Simulation summary

V in Im-3m, Cl migration by the interstitial mechanism by DFT (r2SCAN) (remark: not checked against measurements; run without spin, though r2SCAN would give the crystal moments) => 3D migration energy barrier Em without zero-point correction 0.70 eV, ZPE-corrected migration barrier for 3D diffusion 0.67 eV
TiSi in Pnma, migration of the sulfur interstitial by r2SCAN+rVV10 on rescaled r2SCAN geometries (remark: not checked against measurements) => 3D migration energy barrier Em without zero-point correction 2.28 eV, energy barrier to diffusion in 3D with zero-point vibrational energy from r2SCAN 2.27 eV
IrSi in Pnma, migration of the fluorine interstitial, in its equilibrium configuration F kicks out a host Si atom and occupies its site by DFT (r2SCAN) (remark: not checked against measurements; one hop wasn't confirmed by a DFT saddle, so a barrier may be higher) => 3D migration energy barrier Em without zero-point correction 1.36 eV, ZPE-corrected migration barrier for 3D diffusion 1.33 eV
AlSc in Pm-3m, migration of the argon interstitial by PBEsol on rescaled r2SCAN geometries (remark: not checked against measurements; the whole cell distorts at a saddle, so it may depend much on the cell's size) => 3D migration energy barrier Em without zero-point correction 0.75 eV, energy barrier to diffusion in 3D with zero-point vibrational energy from r2SCAN 0.74 eV
AlTiN2 in I41/amd, migration of the chlorine interstitial, in its equilibrium configuration Cl kicks out a host N atom and occupies its site by PBEsol on rescaled r2SCAN geometries (remark: not checked against measurements; the small cell strains the interstitial, raising its energy; the small cell strains the saddle, raising its energy; a lower path may have been missed) => 3D migration energy barrier Em without zero-point correction 3.98 eV, energy barrier to diffusion in 3D with zero-point vibrational energy from r2SCAN 3.98 eV
W in Pm-3n, P migration by the interstitial mechanism by PBEsol on rescaled r2SCAN geometries (remark: not checked against measurements) => 3D migration energy barrier Em without zero-point correction 0.49 eV, energy barrier to diffusion in 3D with zero-point vibrational energy from r2SCAN 0.47 eV
Ni2Si in Pnma, Cl migration by the interstitial mechanism by RPBE on rescaled r2SCAN geometries (remark: not checked against measurements; the small cell strains the interstitial, raising its energy; the small cell strains the saddle, raising its energy; an unconverged hop may be higher) => 3D migration energy barrier Em without zero-point correction 0.71 eV, energy barrier to diffusion in 3D with zero-point vibrational energy from r2SCAN 0.71 eV
HfB2 in P6/mmm, migration of the hydrogen interstitial by r2SCAN+rVV10 on rescaled r2SCAN geometries (remark: not checked against measurements) => 3D migration energy barrier Em without zero-point correction 1.35 eV, energy barrier to diffusion in 3D with zero-point vibrational energy from r2SCAN 1.32 eV
ZrSi2 in Cmcm, migration of the sulfur interstitial, in its equilibrium configuration S kicks out a host Si atom and occupies its site by RPBE on rescaled r2SCAN geometries (remark: not checked against measurements) => 3D migration energy barrier Em without zero-point correction 2.08 eV, energy barrier to diffusion in 3D with zero-point vibrational energy from r2SCAN 2.09 eV
Ir in Fm-3m, migration of the argon interstitial by DFT (r2SCAN) (remark: not checked against measurements; the small cell strains the interstitial, raising its energy; the small cell strains the saddle, raising its energy) => 3D migration energy barrier Em without zero-point correction 1.12 eV, ZPE-corrected migration barrier for 3D diffusion 1.08 eV
WN in Pm-3m, migration of the carbon interstitial, via a kick-out step in which C replaces a lattice N atom by r2SCAN+rVV10 on rescaled r2SCAN geometries (remark: not checked against measurements; a lower path may have been missed; reaching this path from the most stable site may cost more) => 3D migration energy barrier Em without zero-point correction 5.77 eV, energy barrier to diffusion in 3D with zero-point vibrational energy from r2SCAN 5.76 eV
Ag in Fm-3m, migration of the carbon interstitial by DFT (r2SCAN) (remark: this method missed its lab check on diffusivities) => 3D migration energy barrier Em without zero-point correction 0.87 eV, ZPE-corrected migration barrier for 3D diffusion 0.85 eV
Nb2N in P-31m, migration of the chlorine interstitial, in its equilibrium configuration Cl kicks out a host N atom and occupies its site by r2SCAN+rVV10 on rescaled r2SCAN geometries (remark: not checked against measurements; the lowest interstitial has a host atom off its site, which may take a high barrier to reach; in the undisturbed crystal it would dissolve less, bind to vacancies more strongly and perhaps move faster; the small cell strains the saddle, raising its energy; reaching this path from the most stable site may cost more) => 3D migration energy barrier Em without zero-point correction 2.78 eV, energy barrier to diffusion in 3D with zero-point vibrational energy from r2SCAN 2.77 eV
TiB2 in P6/mmm, Cl migration by the interstitial mechanism by PBEsol on rescaled r2SCAN geometries (remark: not checked against measurements; the barrier for three-dimensional diffusion is at rougher settings; one hop wasn't confirmed by a DFT saddle, so a barrier may be higher) => 3D migration energy barrier Em without zero-point correction 2.27 eV, energy barrier to diffusion in 3D with zero-point vibrational energy from r2SCAN 2.25 eV
WSi2 in I4/mmm, migration of the carbon interstitial by r2SCAN+rVV10 on rescaled r2SCAN geometries (remark: not checked against measurements) => 3D migration energy barrier Em without zero-point correction 0.93 eV, energy barrier to diffusion in 3D with zero-point vibrational energy from r2SCAN 0.86 eV
IrO2 in P42/mnm, migration of the iodine interstitial by r2SCAN+rVV10 on rescaled r2SCAN geometries (remark: not checked against measurements; the small cell strains the interstitial, raising its energy; in at least one functional the barrier is too small to resolve; reaching this path from the most stable site may cost more) => 3D migration energy barrier Em without zero-point correction 1.57 eV, energy barrier to diffusion in 3D with zero-point vibrational energy from r2SCAN 1.55 eV
RhAl in Pm-3m, S migration by the interstitial mechanism by PBEsol on rescaled r2SCAN geometries (remark: not checked against measurements; the small cell strains the interstitial, raising its energy; the small cell strains the saddle, raising its energy) => 3D migration energy barrier Em without zero-point correction 0.61 eV, energy barrier to diffusion in 3D with zero-point vibrational energy from r2SCAN 0.60 eV
NbAl3 in I4/mmm, B migration by the interstitial mechanism by PBEsol on rescaled r2SCAN geometries (remark: not checked against measurements) => 3D migration energy barrier Em without zero-point correction 2.38 eV, energy barrier to diffusion in 3D with zero-point vibrational energy from r2SCAN 2.33 eV
TaTiN2 in I41/amd, migration of the oxygen interstitial, via a kick-out step in which O replaces a lattice N atom by PBEsol on rescaled r2SCAN geometries (remark: not checked against measurements; the real crystal is probably full of vacancies, unlike this ideal one) => 3D migration energy barrier Em without zero-point correction 1.58 eV, energy barrier to diffusion in 3D with zero-point vibrational energy from r2SCAN 1.56 eV
TiCo in Pm-3m, migration of the carbon interstitial by PBEsol on rescaled r2SCAN geometries (remark: not checked against measurements; run without spin, though r2SCAN and PBEsol would make the crystal ferromagnetic; the whole cell distorts at a saddle, so it may depend much on the cell's size; reaching this path from the most stable site may cost more) => 3D migration energy barrier Em without zero-point correction 1.72 eV, energy barrier to diffusion in 3D with zero-point vibrational energy from r2SCAN 1.67 eV
Re in P63/mmc, N migration by the interstitial mechanism by DFT (r2SCAN) (remark: this method missed its lab check on diffusivities) => 3D migration energy barrier Em without zero-point correction 1.96 eV, ZPE-corrected migration barrier for 3D diffusion 1.93 eV
Al2Au in Fm-3m, migration of the phosphorus interstitial, in its equilibrium configuration P kicks out a host Au atom and occupies its site by PBEsol on rescaled r2SCAN geometries (remark: not checked against measurements; the lowest interstitial has a host atom off its site, which may take a high barrier to reach; in the undisturbed crystal it would dissolve less, bind to vacancies more strongly and perhaps move faster; reaching this path from the most stable site may cost more) => 3D migration energy barrier Em without zero-point correction 1.05 eV, energy barrier to diffusion in 3D with zero-point vibrational energy from r2SCAN 1.05 eV